Calculated properties

* monoclinic Ag2Ga2SO3 in C2: hybrid DFT (HSE06) density 5.855 g/cc, ⟨dNN⟩ 2.039 Å, length of lattice vector a 9.803 Å, b-axis length 5.136 Å, c-axis length 5.592 Å, β (conventional cell) 118.7 degrees
* rhombohedral LiErS2 in R-3m: DFT-PBEsol density 5.152 g/cc, ⟨dNN⟩ 2.677 Å, shortest interatomic contact 2.674 Å
* monoclinic Sr2CaTaO6 in C2/m: DFT (r2SCAN) density 5.642 g/cc, ⟨dNN⟩ 2.119 Å, length of lattice vector a 10.13 Å, b-axis length 5.875 Å, c-axis length 5.922 Å, β (conventional cell) 124.7 degrees
* orthorhombic In5Sb2PS3 in Pmm2: hybrid DFT (HSE06) density 4.540 g/cc, ⟨dNN⟩ 2.537 Å, length of lattice vector a 4.294 Å, b-axis length 13.00 Å, c-axis length 6.191 Å, average distance d_avg from Sb to the 4 nearest atoms 2.783 Å
* monoclinic Sb2As2Te3 in Pm: rev-vdW-DF2 density 6.331 g/cc, ⟨dNN⟩ 2.883 Å, length of lattice vector a 7.246 Å, b-axis length 4.191 Å, c-axis length 13.63 Å, β (conventional cell) 100.4 degrees
* triclinic TiVMn2S8 in P-1: r²SCAN+rVV10 density 3.515 g/cc, ⟨dNN⟩ 2.354 Å, length of lattice vector a 6.544 Å, b-axis length 6.581 Å, c-axis length 6.691 Å, average distance d_avg from Ti to the 6 nearest atoms 2.408 Å
* rhombohedral ordered Sn1.5Ge0.5O3 in R3: r²SCAN+rVV10 density 5.451 g/cc, ⟨dNN⟩ 2.029 Å, length of lattice vector a 5.275 Å, c-axis length 19.90 Å, average distance d_avg from Sn to the 3 nearest atoms 2.088 Å, average distance d_avg from Ge to the 3 nearest atoms 1.968 Å
* monoclinic Mg2Cd2ZnS3Se2 in Cm: hybrid DFT (HSE06) density 4.019 g/cc, ⟨dNN⟩ 2.458 Å, length of lattice vector a 13.65 Å, b-axis length 4.098 Å, c-axis length 10.09 Å, β (conventional cell) 119.8 degrees